We ran r²SCAN-L on monoclinic ordered Ba0.5Sr0.25Ca0.25Se0.25S0.75 (space group Pm, no. 6) (remark: doubtful: it includes the strain energy of another functional's geometry) and found that its enthalpy of mixing ΔH_mix from the P2/m end members Ba2SrCaSe4 and Ba2SrCaS4 is 3.719 meV per atom.